{"formula": "GaAl₄P₅", "sg": "I4̄", "case": "-0.8% biaxial strain in the (001) plane", "xc": "PBEsol", "E(ε) − E(0) [meV/atom]": 1.102, "mean in-plane normal stress in the tension-positive convention [GPa]": -1.055}
{"formula": "RhPt₅", "sg": "C2/m", "case": "+1.2% uniaxial strain along [100]", "xc": "SevenNet-0 (machine-learned potential)", "E(ε) − E(0) [meV/atom]": 0.567, "uniaxial tensile stress (negative in compression) [GPa]": 1.018}
{"formula": "Cs₄Cu₃Ag", "sg": "Pmm2", "case": "+2% biaxial strain in the (001) plane", "xc": "vdW-DF-cx", "remark": "doubtful", "E(ε) − E(0) [meV/atom]": 1.912}
{"formula": "wurtzite GaP", "case": "-2.25% biaxial strain in the (11-20) plane, other dimensions held", "xc": "LDA", "E(ε) − E(0) [meV/atom]": 15.13, "mean in-plane normal stress in the tension-positive convention [GPa]": -5.585}
{"formula": "Ta2O5", "sg": "Pmmn", "case": "-1% biaxial strain in the (001) plane", "xc": "r2SCAN+SOC", "E(ε) − E(0) [meV/atom]": 4.432, "mean in-plane normal stress in the tension-positive convention [GPa]": -5.108}
{"formula": "orthorhombic SiS2", "sg": "Ibam", "case": "-1.5% uniaxial strain along [100]", "xc": "rVV10", "E(ε) − E(0) [meV/atom]": 0.106, "uniaxial tensile stress (negative in compression) [GPa]": -0.093}
{"formula": "GaAl₂As₃", "sg": "P3m1", "case": "+1.6% biaxial strain in the (11-20) plane", "xc": "PET-OMat-S (machine-learned potential)", "E(ε) − E(0) [meV/atom]": 5.163, "mean in-plane normal stress in the tension-positive convention [GPa]": 2.166}
{"formula": "LiScAlBiO₆", "sg": "R3", "case": "+3% uniaxial strain along [1-100]", "xc": "r2SCAN", "E(ε) − E(0) [meV/atom]": 5.558, "uniaxial tensile stress (negative in compression) [GPa]": 5.320}
{"formula": "BaAg2SnS4", "sg": "I222", "case": "-3.6% uniaxial strain along [010]", "xc": "PBEsol", "E(ε) − E(0) [meV/atom]": 3.110, "uniaxial tensile stress (negative in compression) [GPa]": -1.157}
{"formula": "MgCdHg₄Te₆", "sg": "P3m1", "case": "+0.5% biaxial strain in the (0001) plane", "xc": "PBEsol", "E(ε) − E(0) [meV/atom]": 0.393, "mean in-plane normal stress in the tension-positive convention [GPa]": 0.364}
{"formula": "Al₅C₃N", "sg": "P6₃mc", "case": "+1% uniaxial strain along [11-20]", "xc": "PET-OMAD-S (machine-learned potential)", "E(ε) − E(0) [meV/atom]": 0.864, "uniaxial tensile stress (negative in compression) [GPa]": 2.463}
{"formula": "orthorhombic GeTe", "case": "+3% biaxial strain in the (001) plane", "xc": "r2SCAN+rVV10", "E(ε) − E(0) [meV/atom]": 9.724, "mean in-plane normal stress in the tension-positive convention [GPa]": 1.745}
{"formula": "hexagonal WSi₂", "case": "-0.8% uniaxial strain along [11-20]", "xc": "PET-MAD-S 1.6 (machine-learned potential)", "E(ε) − E(0) [meV/atom]": 0.987, "uniaxial tensile stress (negative in compression) [GPa]": -3.072}
{"formula": "Ag₂ZnSnS₄", "sg": "I4̄2m", "case": "+1.5% biaxial strain in the (001) plane", "xc": "optB86b-vdW", "E(ε) − E(0) [meV/atom]": 1.514, "mean in-plane normal stress in the tension-positive convention [GPa]": 0.737}
{"formula": "CsAcSe₂", "sg": "P6₃/mmc", "case": "-0.8% biaxial strain in the (11-20) plane", "xc": "TPSS", "E(ε) − E(0) [meV/atom]": 0.891, "mean in-plane normal stress in the tension-positive convention [GPa]": -0.436}
{"formula": "rutile SnO₂", "case": "-0.75% biaxial strain in the (100) plane", "xc": "rigid-ion Morse (force field)", "E(ε) − E(0) [meV/atom]": 1.377, "mean in-plane normal stress in the tension-positive convention [GPa]": -2.477}
{"formula": "InAlP₂", "sg": "I4̄2d", "case": "+3% biaxial strain in the (001) plane", "xc": "r2SCAN", "E(ε) − E(0) [meV/atom]": 13.82, "mean in-plane normal stress in the tension-positive convention [GPa]": 3.125}
{"formula": "Rh", "sg": "P6₃/mmc", "case": "-1% biaxial strain in the (0001) plane", "xc": "MEAM (force field)", "E(ε) − E(0) [meV/atom]": 5.374, "mean in-plane normal stress in the tension-positive convention [GPa]": -6.432}
{"formula": "CuPb₂As₃", "sg": "Cc", "case": "+3% biaxial strain in the (010) plane", "xc": "r2SCAN", "remark": "doubtful", "E(ε) − E(0) [meV/atom]": 14.43}
{"formula": "Mg5ZnO6", "sg": "R32", "case": "-0.5% biaxial strain in the (0001) plane", "xc": "r2SCAN", "E(ε) − E(0) [meV/atom]": 0.542, "mean in-plane normal stress in the tension-positive convention [GPa]": -1.412}
{"formula": "Cd₂Zn₂S₃Se", "sg": "Cmm2", "case": "+3.6% uniaxial strain along [010], other dimensions held", "xc": "MACE-MPA-0 (machine-learned potential)", "E(ε) − E(0) [meV/atom]": 8.305, "uniaxial tensile stress (negative in compression) [GPa]": 2.995}
{"formula": "KAg₂SbSe₄", "sg": "I4̄2m", "case": "-0.5% biaxial strain in the (100) plane", "xc": "r2SCAN", "E(ε) − E(0) [meV/atom]": 0.073, "mean in-plane normal stress in the tension-positive convention [GPa]": -0.106}
{"formula": "Hg2Cd2Se3Te", "sg": "Pm", "case": "+1.5% biaxial strain in the (100) plane", "xc": "SG4", "E(ε) − E(0) [meV/atom]": 2.986, "mean in-plane normal stress in the tension-positive convention [GPa]": 1.118}
{"formula": "Hf₂S", "sg": "P6₃/mmc", "case": "-0.75% biaxial strain in the (0001) plane", "xc": "PBEsol", "E(ε) − E(0) [meV/atom]": 1.683, "mean in-plane normal stress in the tension-positive convention [GPa]": -1.727}
{"formula": "Ag₂HgGeS₂Te₂", "sg": "C2", "case": "-3% uniaxial strain along [010]", "xc": "MACE-MPA-0 (machine-learned potential)", "E(ε) − E(0) [meV/atom]": 1.367, "uniaxial tensile stress (negative in compression) [GPa]": -0.507}
{"formula": "InO", "sg": "I4/mmm", "case": "+2% biaxial strain in the (001) plane", "xc": "PET-OMAD-S+D3(BJ) (machine-learned potential)", "E(ε) − E(0) [meV/atom]": 7.078, "mean in-plane normal stress in the tension-positive convention [GPa]": 3.080}
{"formula": "AlB7N8", "sg": "P3m1", "case": "+1% biaxial strain in the (0001) plane, other dimensions held", "xc": "r2SCAN", "E(ε) − E(0) [meV/atom]": 3.380, "mean in-plane normal stress in the tension-positive convention [GPa]": 8.953}
{"formula": "KMgPCl6", "sg": "P312", "case": "+2.4% biaxial strain in the (10-10) plane", "xc": "PBEsol", "E(ε) − E(0) [meV/atom]": 2.709, "mean in-plane normal stress in the tension-positive convention [GPa]": 0.653}
{"formula": "Mg₂Hg₃Se₃Te₂", "sg": "R3m", "case": "-3% biaxial strain in the (0001) plane", "xc": "HSE06", "E(ε) − E(0) [meV/atom]": 14.37, "mean in-plane normal stress in the tension-positive convention [GPa]": -2.556}
{"formula": "Y₂In₂Se₅S", "sg": "Cm", "case": "-1.5% uniaxial strain along [001]", "xc": "PET-OMat-S+D3(BJ) (machine-learned potential)", "E(ε) − E(0) [meV/atom]": 0.943, "uniaxial tensile stress (negative in compression) [GPa]": -0.748}
{"formula": "KAg₃ZrSe₄", "sg": "P4̄3m", "case": "-0.8% uniaxial strain along [110]", "xc": "LDA", "E(ε) − E(0) [meV/atom]": -0.020, "uniaxial tensile stress (negative in compression) [GPa]": 0.025}
{"formula": "InS", "sg": "R-3m", "case": "-1% biaxial strain in the (0001) plane", "xc": "PET-OMAD-S+D3(BJ) (machine-learned potential)", "E(ε) − E(0) [meV/atom]": 1.594, "mean in-plane normal stress in the tension-positive convention [GPa]": -1.029}